First-principles data

| crystal | space group | case | functional | calculated band gap [eV] |
|---|---|---|---|---|
| TeI3 | Cm | on the lattice of TeBr3 | HSE06+D3 | 1.65 |
| Ba2Ta2O7 | Imma | on the lattice of Ba2Bi2O7 | hybrid DFT (HSE06) | 4.32 |
| MgCd2O3 | P-3m1 | (0001)-plane biaxial strain: +1.5%, cell clamped out of plane | M08-HX | 5.15 |
| RuCu7 | Fm-3m | - | hybrid DFT (HSE06) | 0.00 |